Simulation summary

Crystal & Space group & Method & V/N [Å³ per atom] \\
\hline
orthorhombic Sc$_{2}$Se$_{2}$Te & Immm, no. 71 & r2SCAN+rVV10 & 27 \\
orthorhombic MoZr$_{3}$ & Cmmm, no. 65 & DFT-r2SCAN & 21 \\